Simulation summary

We ran r²SCAN on Ta₃B₂ (P4/mbm) (face: (0 0 1), rich: B) and found that its surface energy of the lowest termination of (001) at the B-rich limit is 3.30 J/m².

When Sc₂TiIr₅B₂ (P4/mbm) (face: (0 0 1), rich: B) is calculated with r²SCAN, the surface energy of the lowest termination of (001) at the B-rich limit is 2.13 J/m² and the work function of the lowest termination of (001) at the B-rich limit is 2.48 eV.